DFT results

ReO3-type uranium(VI) oxide by r2SCAN -> magnetization M 0.00 Bohr magnetons per atom